Computed values

r²SCAN+rVV10 run on Ru (0001), bare, reaction MoCl5 → MoCl4* + Cl* at a full inhibitor layer of (dimethylamino)trimethylsilane (bound by SiMe3(NMe2) → SiC5H14N* + ½ H2; 1.9 per nm²), less one molecule per cell,, 1.57 nm² cell (remark: not checked against measurements; other bonds change too) finished: ΔEr for forming the adsorbed products from the non-interacting reactants = -6.32 eV
RPBE//r²SCAN+rVV10 run on Mo (110), bare, reaction Ru(dmbd)(CO)3 → Ru(CO)3* + dmbd* (Ru(dmbd)(CO)3 = tricarbonyl(2,3-dimethylbutadiene)ruthenium), 1.12 nm² cell (remark: not checked against measurements) finished: reaction energy with the products still adsorbed and the surface annealed, referenced to the separated reactants = -2.39 eV